First-principles data

crystal & symmetry & system & functional & calculated smallest direct gap [eV] \\
\hline
Ca3YNP2 & Immm & +0.75% [001] uniaxial strain & GGA-PBEsol & 0.737 \\